First-principles data

RPBE-D3//r²SCAN+rVV10 gives MoCl5 on amorphous SiO2 with 2.1 trimethylsiloxy (OSiMe3) and 2.1 OH groups per nm² (associative (non-dissociative) adsorption at 0.69 nm⁻²) (remark: not checked against measurements; distant slab atoms move, so it may depend on the cell's size; one small patch, and a learned potential made the glass; the surface is metastable, as it has a lower form) an E_ad (negative values indicate attraction to the surface) of -0.57 eV.